First-principles data

formula & case & theory & remark & surface deformation energy [eV] & deformation energy of the adsorbate [eV] & ΔE_int of the deformed adsorbate and slab [eV] & ΔEc,nl on adsorption (nonlocal dispersion term) [eV] \\
\hline
BMe3 adsorbed on amorphous HfO2 with 6.7 OH per nm² & coverage 0.84 per nm², intact & r2SCAN+rVV10 & one small patch, and a learned potential made the glass & 0.26 & 0.86 & -1.94 & -0.33 \\
SF6 on the fully Si–H terminated Si(110) surface & not dissociated, surface concentration 0.80E14 cm-2 & r2SCAN+rVV10 & - & 0.00 & 0.00 & -0.18 & -0.14 \\
RuCp2 adsorbed on amorphous SiO2 with 4.1 Si-CH3 per nm² & coverage 0.69 per nm², intact & r2SCAN+rVV10 & one small patch, and a learned potential made the glass & 0.02 & 0.00 & -0.54 & -0.36 \\
SiMe3(NHSiMe3) adsorbed on bare α-Al2O3(0001) & not dissociated, surface concentration 0.73E14 cm-2 & r2SCAN+rVV10 & - & 0.55 & 0.52 & -2.98 & -0.63 \\